Computed values

crystal, symmetry, system, theory, remark, surface energy [J/m²], measured
(112̄0)-oriented trigonal InAlSbAs surface, #156, 19.7 Å film, PBEsol, doubtful: it includes the strain energy of another functional's geometry, 0.51, -
TiMoN2, P-6m2, "(11-20) surface, 7.2 Å film", PBE, -, 2.57, -
Sc2Ta2GaAs, F222, "(110) surface, 6.8 Å film", PET-OMAD-S (machine-learned potential), -, 1.89, -
(112̄0)-oriented trigonal In₃NP₂ surface, #156, 5.9 Å film, PET-OMat-S (machine-learned potential), -, 0.56, -
(100)-oriented orthorhombic Ru₃Pt surface, #44, 4.1 Å film, PBEsol, -, 3.12, -
(001)-oriented orthorhombic WTiIr₂O₈ surface, #71, 9.8 Å film, PBEsol+U, doubtful: it includes the strain energy of another functional's geometry, 0.99, -
(112̄0)-oriented rhombohedral ordered AlP₀.₄As₀.₆ surface, #160, 4.0 Å film, PBE+D4, doubtful: it includes the strain energy of another functional's geometry, 0.85, -
(100)-oriented orthorhombic Ga₂Al₃P₂As₃ surface, #44, 7.9 Å film, PBEsol, -, 0.81, -
(0001)-oriented phenacite-type germanium nitride surface, -, 6.2 Å film, PBEsol, -, 2.09, -
(110)-oriented tetragonal CoNiSi₄ surface, #141, 3.8 Å film, PBE, -, 1.46, -
(112̄0)-oriented trigonal Ti₂VCN₂ surface, #156, 8.9 Å film, PBEsol, -, 3.00, -
(101)-oriented B2 nickel monoaluminide surface, #221, 12.2 Å film, PET-OMat-S (machine-learned potential), -, 1.57, -
(010)-oriented monoclinic Sc₂Nb₂AuAg surface, #8, 6.1 Å film, PBE, -, 1.40, -
(100)-oriented polar orthorhombic zirconium dioxide surface, -, 7.9 Å film, SevenNet-0 (machine-learned potential), -, 1.00, "ZrO2 (monoclinic, P21/c): mean surface energy 3.4 J/m² (surface enthalpy, anhydrous surface, averaged over facets, calorimetry on nanoparticles)"
(101̄0)-oriented wurtzite aluminum nitride surface, #186, 8.1 Å film, r²SCAN, doubtful: it includes the strain energy of another functional's geometry, 2.39, -
(110)-oriented body-centered cubic gold surface, -, 9.3 Å film, PW91, -, 1.12, "Au (fcc, Fm-3m): mean surface energy 1.4 J/m²"